Simulation summary

2H polytype of MoSe2 (P63/mmc) with vanadium replacing 12.5% of the molybdenum (2.0×10²¹ dopant atoms per cm³), bulk layered crystal, periodic array of neutral dopants, at the undoped r2SCAN+rVV10 lattice, no spin-orbit coupling by r2SCAN on r2SCAN+rVV10 geometries (remark: not checked against measurements) => mean energy of the minority-spin V d level in the conduction band (above the valence band edge) 1.82 eV, bottom of the minority-spin V d level in the conduction band (above the valence band edge) 1.22 eV, top of the minority-spin V d level in the conduction band (above the valence band edge) 2.29 eV, occupation of the minority-spin V d state in the CB 0.0 %, share on V of the minority-spin V d level in the conduction band 36 %